Calculated properties

Q: What does HSE06@PBE give for Li2TaNbO6 in No. 146 ((10-10) biaxial strain, ε = +1.5%)?
A: The theoretical energy band gap is 5.97 eV.